- In2MnTeO8 in #65, (100)-oriented surface, slab thickness = 9.9 Å: DFT (PBEsol) γ_surf 1.58 J m⁻²
- YSc2S3 in #164, (10-10)-oriented surface, slab thickness = 12.9 Å: HSE06 hybrid DFT (remark: doubtful: it includes the strain energy of another functional's geometry) γ_surf 1.10 J m⁻²
- Ti3B3N in #63, (001)-oriented surface, slab thickness = 7.5 Å: HSE06 hybrid DFT (remark: doubtful: it includes the strain energy of another functional's geometry) γ_surf 3.51 J m⁻²
- BaYZn2Ge2 in #164, (11-20)-oriented surface, slab thickness = 4.2 Å: DFT (PBEsol) γ_surf 1.05 J m⁻²
- SnPtGe in #216, (110)-oriented surface, slab thickness = 8.8 Å: HSE06 hybrid DFT (remark: doubtful: it includes the strain energy of another functional's geometry) γ_surf 0.69 J m⁻²
- Y2RuNi in #225, (110)-oriented surface, slab thickness = 7.1 Å: HSEsol (remark: doubtful: it includes the strain energy of another functional's geometry) γ_surf 1.58 J m⁻²
- Y2CoSi2 in C2/m, (010) surface, 4.1 Å film: HSE12 (remark: doubtful: it includes the strain energy of another functional's geometry) γ_surf 1.62 J m⁻²
- Ta5Mo in P4/mmm, (110) surface, 4.6 Å film: HISS (remark: doubtful: it includes the strain energy of another functional's geometry) γ_surf 2.91 J m⁻²
- Lu4Hf3O12 in #2, (001)-oriented surface, slab thickness = 12.4 Å: DFT (PBEsol) γ_surf 1.73 J m⁻²
- BaSn5Te6 in C2/m, (010) surface, 20.4 Å film: DFT-LDA (remark: doubtful: it includes the strain energy of another functional's geometry) γ_surf 0.48 J m⁻²
- MgHN in #40, (110)-oriented surface, slab thickness = 5.3 Å: LAK (remark: doubtful: it includes the strain energy of another functional's geometry) γ_surf 1.07 J m⁻²
- In2AlAsSb2 in #119, (100)-oriented surface, slab thickness = 6.6 Å: DFT (PBEsol) γ_surf 0.56 J m⁻²
- Mg6RhAg in #139, (100)-oriented surface, slab thickness = 6.8 Å: r²SCAN+SOC (remark: doubtful: it includes the strain energy of another functional's geometry) γ_surf 0.96 J m⁻²
- Ba2NF in #166, (10-10)-oriented surface, slab thickness = 5.7 Å: r2SCAN meta-GGA γ_surf 0.61 J m⁻²
- Sc2Pd2Ga in #71, (100)-oriented surface, slab thickness = 8.5 Å: r2SCAN meta-GGA γ_surf 1.55 J m⁻²
- Nb4VRu in P4/mmm, (110) surface, 11.2 Å film: DFT (PBEsol) γ_surf 2.57 J m⁻²